Crystal  Symmetry  System  Method  Remark  Result
La3CrAlS7  P63  neutral O interstitial, 24-atom cell, from the pure elements  SCAN+rVV10  doubtful: it includes the strain energy of another functional's geometry  defect formation enthalpy ΔHf -1.31 eV
Rb2PdI6  Fm-3m  (111) surface, 19.1 Å film  MACE-MPA-0 (machine-learned potential)  -  γ_surf 0.03 J/m^2
TiSbTe  Immm  (100) surface, 11.1 Å film  r2SCAN meta-GGA  -  vacuum work function 4.40 eV
O12 Sr4 Ta1 Ti3  Im-3m  neutral V(O) defect (next to 1 Ta and 1 Ti), simulation box of 40 atoms  r2SCAN+D3(BJ)  -  density of states within about 0.4 eV of the Fermi energy 0.215 states/eV per atom
Au1 Ti4 Zn1  P4/mmm  (1 1 0)-oriented surface, 8.5 Å slab  r2SCAN meta-GGA  -  density of states within about 0.2 eV of the Fermi energy 1.337 states/eV per atom
Ir2 Sb1 Y5  Fmmm  neutral Ir(Sb) defect, relative to the pure elements, supercell of 32 atoms  r2SCAN meta-GGA  -  defect formation enthalpy ΔHf 1.28 eV
A15 trimolybdenum silicide  Pm-3n  Cd(Mo) defect, 1/24 substitution  mBEEF  doubtful: the average over energy may be far from the value at the Fermi level itself, and can even change the other way  density of states within about 0.4 eV of the Fermi energy 0.500 states/eV per atom
Mg3 Zr4  P6_3/m  -  optB88-vdW  -  density of states within about 0.4 eV of the Fermi energy 0.899 states/eV per atom
TiV3C2Ge2  P3m1  -  optB88-vdW  -  density of states within about 0.4 eV of the Fermi energy 0.610 states/eV per atom
Sn2Sb2Te5  P-3m1  -  r2SCAN+rVV10  -  unit cell dimension a 4.370 Å; unit cell dimension c 17.67 Å
Br1 Eu2 P1  R-3m  (11-20)-oriented surface, 6.3 Å slab  HSE06 hybrid DFT  -  largest atomic spin magnetic moment 6.936 μB
Cs1 Sb1 Sn1  C2/m  (1 1 0)-oriented surface, 8.4 Å slab  HISS  -  electron affinity χ 3.08 eV
silicon(IV) sulfide  P2_1/c  Ga(Si) defect, 1/12 substitution  DFT-LDA  doubtful: the moment doesn't fit the electron count, so bands are partly filled on this k-mesh  total magnetization of the cell 0.826 μB; largest atomic spin magnetic moment 0.132 μB
Al3 Cu1  R-3m  Hg(Al) defect (site 1 of 4), 1/24 substitution  r2SCAN meta-GGA  -  ΔE_sub 0.86 eV
As4 Ga3 In2 Sb1  I-4m2  (1 0 0)-oriented surface, 8.4 Å slab  DFT-LDA  -  electron affinity χ 4.09 eV
In1 Ir2 Ti2  P4/mbm  neutral V(Ir) defect, simulation box of 40 atoms  DFT (PBEsol)  -  density of states within about 0.4 eV of the Fermi energy 0.688 states/eV per atom
Al4 Pd5 Ta1  P4/mmm  -  DFT (PBEsol)  -  stiffness matrix element C33 222.6 GPa; stiffness matrix element C44 102.5 GPa; Poisson's ratio (Hill) 0.338; polycrystalline longitudinal sound velocity 5.354 km/s; polycrystalline transverse sound velocity 2.647 km/s; Debye temperature from elastic constants 363.6 K
B6 Nb1 Ta2  P-31m  neutral V(B) defect, simulation box of 27 atoms  r2SCAN meta-GGA  -  mean radial displacement of the defect's first coordination shell (positive outward) 0.018 Å; largest host-atom relaxation distance 0.031 Å
Ba2 Bi2 Zn1  Cmc2_1  -  EV93  -  computed minimum vertical band gap 0.167 eV
Rh5GaS8  I-4m2  neutral Rh vacancy (4-fold site), 28-atom cell  r2SCAN meta-GGA  -  density of states within about 0.4 eV of the Fermi energy 0.396 states/eV per atom
perovskite YGaO3  Pnma  -  HSE06 hybrid DFT  -  computed energy band gap 5.83 eV
Au2 Cu8 Si1  C2/m  (1 0 0)-oriented surface, 6.3 Å slab  HISS  -  computed energy band gap 0.00 eV
Rh1 Ru1 Zr4  P4/mmm  (1 0 1)-oriented surface, 12.5 Å slab  optB88-vdW  -  vacuum work function 3.33 eV
Cs2NaAlF6  Fm-3m  -  MN12-SX  -  computed widest DOS gap near the Fermi level EF 9.161 eV; computed gap between the highest occupied and lowest unoccupied levels 9.161 eV